DFT results

Formula, Space group, Theory, Electronic dielectric permittivity ε_el (r2SCAN meta-GGA)
yttrium indium sulfide (YIn3S6), "P2_1/m, no. 11", r2SCAN, 7.60
In3CuP2Te2, "Cmm2, no. 35", r2SCAN, 11.77